DFT results

## a-SiO2 with a surface OH coverage of 4.1 per nm², reaction O-[C5H15N2Si]* + HfCl4 → O-HfCl3* + [C5H15N2Si]Cl at a full inhibitor layer of tris(dimethylamino)(methyl)silane (bound by SiMe(NMe2)3 + H* → SiC5H15N2* + C2H7N; 1.4 per nm²), less one molecule per cell,, 1.45 nm² cell
optB88-vdW//r2SCAN+rVV10 results
remark: not checked against measurements; one patch of a glass that a learned potential made; the slab has a lower form
TS energy relative to separated reactants: 0.37 eV
activation energy from the adsorbed state: 1.83 eV
reaction energy before product desorption, relative to the separated reactants: -0.53 eV
reaction energy between isolated reactants and isolated products: 0.61 eV